DFT results

Calculations on CrV2O4 (#91) with r²SCAN+U yield a D_calc of 4.83 g/cm^3 and a signed distance to the hull of all other phases (positive above) of 25 meV atom⁻¹.